{"compound": "PbGeC₂", "space_group": "P-4m2", "method": "r2SCAN", "calculated bandgap [eV]": 0.56}
{"compound": "hexagonal gadolinium(III) oxide", "method": "WC", "largest atomic spin magnetic moment [Bohr magnetons]": 6.905}
{"compound": "magnesium diiodide", "system": "2D sheet", "method": "PBE", "calculated bandgap [eV]": 3.66}
{"compound": "lead difluoride", "system": "2D sheet", "method": "PBE", "calculated bandgap [eV]": 3.46}
{"compound": "Ni₅MnO₈", "space_group": "F-43m", "method": "PBE+U", "formation energy [eV atom⁻¹]": -1.17}
{"compound": "MoWO6", "space_group": "P4mm", "system": "-1.6% biaxial strain in the (001) plane", "method": "PBE", "out-of-plane strain normal to (001) [%]": 2.720}
{"compound": "BiMnS3", "space_group": "C2/m", "method": "rev-vdW-DF2", "me* [mₑ]": 0.59}
{"compound": "ordered Si₀.₅Ge₀.₅", "space_group": "Cm", "method": "PET-OMat-S (machine-learned potential)", "compression modulus [GPa]": 72}
{"compound": "WMo2", "space_group": "P-3m1", "system": "+1% biaxial strain in the (0001) plane", "method": "SCAN", "volume per atom [Å3/atom]": 15.7}
{"compound": "potassium bromide", "system": "2D sheet", "method": "WC", "calculated bandgap [eV]": 4.52}
{"compound": "MoTaN₂", "space_group": "P-3m1", "method": "WC", "remark": "doubtful: it includes the strain energy of another functional's geometry", "formation energy [eV atom⁻¹]": -1.06}
{"compound": "vanadium(II) selenide", "space_group": "Cmcm", "system": "+2.25% shear strain between [010] and [001]", "method": "optB86b-vdW+U", "largest atomic spin magnetic moment [Bohr magnetons]": 2.608}
{"compound": "ordered Sc₀.₅In₀.₂₅Al₀.₂₅N", "space_group": "Pmmm", "system": "+1.5% biaxial strain in the (001) plane, other dimensions held", "method": "r2SCAN0", "calculated bandgap [eV]": 3.02}
{"compound": "HfSiC2", "space_group": "R3m", "method": "r2SCAN", "remark": "doubtful: the cell is unstable against strain in DFT", "compression modulus [GPa]": 172}
{"compound": "ordered PtS₀.₇₅SeTe₀.₂₅", "space_group": "Pm", "method": "rev-vdW-DF2", "density ρ [g/cm³]": 8.502, "average nearest-neighbor distance [Å]": 2.388, "cell length a [Å]": 7.326, "b [Å]": 3.681, "c [Å]": 9.564, "β (conventional cell) [degrees]": 91.51}
{"compound": "hafnium(IV) selenide", "space_group": "P-3m1", "system": "at 2 GPa", "method": "HSEsol", "remark": "doubtful: the step to a band edge, which was taken from another method's bands, may not hold here", "calculated bandgap [eV]": 0.52, "experimental value": "HfSe2 (CdI2 type, P-3m1) at ambient pressure: band gap = 1.13 eV (indirect, optical absorption)"}